{"compound": "clean W(110) vs. a-Si3N4 bearing 4.3 NH2/nm² and 4.3 NH/nm²", "system": "initial uptake of tricarbonyl(cycloheptatriene)molybdenum after the inhibitor (dimethylamino)trimethylsilane (100 Pa; a layer with a one-molecule gap in each cell wherever it stays), precursor pressure at the surface 10 Pa", "method": "transition-state theory on rev-vdW-DF2//r2SCAN+rVV10 (no better than guessing on published processes)", "remark": "this method missed its lab check on sticking probabilities; first steps on ideal surfaces, not a film's selectivity; one patch of a glass that a learned potential made; the slab has a lower form; this approach missed its lab check on selectivity; uptake on W(110) may be too high", "log10[uptake rate on W(110) / uptake rate on Si3N4] at 150 °C": 15.4, "log10[uptake rate on W(110) / uptake rate on Si3N4] at 250 °C": 13.5, "log10[uptake rate on W(110) / uptake rate on Si3N4] at 350 °C": 12.2}